Computed values

RbK2PbF8 (P2/m) was studied in r²SCAN, where its electron density of states mass equals 26 m_e, its effective density of conduction states at 300 K equals 3.4e+21 per cm³, its distance to the next conduction band of its spin equals 2.06 eV, its hole density of states mass equals 22 m_e, its effective density of valence states at 300 K equals 2.5e+21 per cm³ and its distance to the next valence band of its spin equals 0.04 eV.
Mn3Zn2O8 (P63mc) was studied in r2SCAN+U, where its energy of formation equals -1.83 eV per atom.
InCuPdSc (F-43m) was studied in r²SCAN, where its electrons per atom (filled shells, In 5s) equals 1.2, its band centre from the Fermi level (filled shells, In 5s) equals -6.31 eV, its electrons per atom (filled shells, In 5p) equals 2.7 and its band centre from the Fermi level (filled shells, In 5p) equals -2.89 eV.
Within r2SCAN+rVV10 shifted to the HSE06 gap, MgCdSn2P4 (I-4) is found to have a refractive index at long wavelengths of 2.99, an electronic permittivity of 8.94, a refractive index at 589 nm of 3.49, a birefringence at long wavelengths of 0.017, a birefringence at 589 nm of 0.019 and an onset of direct absorption at 1 per μm of 1.80 eV.
Within r²SCAN, GaPt2Pd8 (C2/m) is found to have a states at the Fermi level of 1.26 per eV per atom.
Within r²SCAN, VTaB (Pnma) (remark: metallic, and in good metals electrons carry most of the heat) is found to have a bulk over shear modulus of 1.53, a longitudinal sound speed of 6.60 km/s, a transverse sound speed of 3.90 km/s, a mean sound speed of 4.33 km/s, a Debye temperature of 563 K and a minimum lattice thermal conductivity of 1.5 W/(m K).
SnMg4Si (P4/mmm) was studied in r2SCAN + spin-orbit coupling, where its r2SCAN gap with the coupling equals 0.08 eV.
C12H10N2O7S2Zn2 (P-1) was studied in HSE, where its calculated least direct gap equals 3.33 eV and its calculated band gap with spin-orbit coupling equals 3.33 eV.
Ru5TaHf2Si2 (P4/mbm) was studied in r²SCAN, where its plasma frequency equals 2.88 eV, its rms Fermi velocity equals 3.78 ×10⁵ m/s, its resistivity times mean free path equals 24.3 ×10⁻¹⁶ Ω m², its lowest plasma frequency equals 0.54 eV, its highest plasma frequency equals 4.94 eV and its resistivity times mean free path along best axis equals 8.47 ×10⁻¹⁶ Ω m².
Within r2SCAN+rVV10, CdTl3Rb3Br8 (R-3m) is found to have an electron mass (in the ab plane) of 0.86 m_e and an electron mass (along c) of 1.0 m_e.
Within r²SCAN, IrFeHf (Imma) is found to have an interband ε2 (3 eV) of 19 and an interband ε2 (5 eV) of 10.
Within HSE, PbFr2Cl6 (Fm-3m) is found to have a calculated least direct gap of 2.52 eV, a calculated band gap with spin-orbit coupling of 2.52 eV and a calculated least direct gap with spin-orbit coupling of 2.52 eV.